Simulation summary

At the AM05 level, neutral interstitial In in CaIn2PbCl6 (space group R3, #146) (simulation box of 30 atoms) (remark: doubtful: the moment doesn't fit the electron count, so bands are partly filled on this k-mesh) shows a cell spin magnetic moment of 0.556 Bohr magnetons and a largest local magnetic moment (spin contribution) of 0.066 Bohr magnetons.

At the rVV10 level, Fe2Te (space group P-3m1, #164) shows a heat of formation of 0.06 eV/atom.

According to TASK, Cs substituting for Ba in Ba2Sc2O5 (space group Pbam, #55) (substitution level 1/8) has a cell spin magnetic moment of 0.902 Bohr magnetons and a largest local magnetic moment (spin contribution) of 0.193 Bohr magnetons.

At the PBEsol level, Cr3Pt2Au3 (space group Cmmm, #65) (remark: not the ground state; doubtful: it relaxed to a cell whose proportions differ from the given one's by over 8%) shows a compression modulus of 158 GPa.

According to r²SCAN, Pd8GaTe2(100) (space group P-1, #2) (film 8.1 angstroms in thickness) has an average distance from each atom to its closest neighbor of 2.565 Å, a height difference between the highest and lowest nuclei in the film of 7.050 Å and a shortest nearest-neighbor distance of 2.452 Å.

According to PBEsol, Ta5W6Mo (space group Immm, #71) has a Debye temperature from elastic constants of 313.3 K.

According to OFR2, Bi substituting for Si in YSi2 (space group P6/mmm) (1 in 16) (remark: doubtful) has a substitutional energy of 1.79 eV.

At the r²SCAN level, Pb substituting for W in WAl12 (space group Im-3, #204) (substitution level 1/4) (remark: doubtful) shows a substitutional energy of 3.90 eV.

At the PET-OMAD-S (machine-learned potential) level, Ca3Cu3AsPSb (space group P-62c) shows a compression modulus of 72 GPa.

According to PBEsol, LaYZn2In2 (space group P-3m1, #164) has a density of states within about 0.2 eV of the Fermi energy of 0.619 states/eV per atom, a shear modulus (VRH average) of 44.57 GPa, a Young's modulus E in the Hill approximation of 109.5 GPa, an elastic modulus C11 of 141.8 GPa, an elastic modulus C12 of 43.27 GPa and an elastic modulus C13 of 42.96 GPa.

At the HSE06 level, a neutral Sb vacancy (site 4 of 4) in GaAl3Sb4 (space group Cc) (32-atom cell, from the pure elements) (remark: doubtful: it includes the strain energy of another functional's geometry) shows an energy of formation of 3.87 eV.

According to LDA, Cu2Al(10-10) (space group P-3m1, #164) (film 10.7 angstroms in thickness) has a workfunction of 4.68 eV.